crystal, system, theory, remark, hole barrier (interface that the polarization points toward) [eV]
a shorted capacitor of polar (Pca21) ZrO2 (001) between Co-ended CoSi2(001) electrodes, "8 cation planes thick, fluorite-type CoSi2 strained to fit the film, abrupt single-domain model, polarization counted from cubic fluorite", self-consistent HSE06 on r2SCAN+rVV10 geometries, the same calculation in HSE06 missed its lab check; sensitive to the k-mesh; a hybrid is unreliable in the metal, 2.19
zero-bias MIM junction of FE HfO2(001) (Pca2_1) with Cu(111) on both sides, "8-cation-layer monodomain film, abrupt interfaces, face-centered cubic copper strained to match, cubic fluorite as the polarization reference", PBEsol with a finer k-mesh on r2SCAN+rVV10 geometries, the same calculation in HSE06 missed its lab check; the electrode is strained by up to 5.3%, 1.75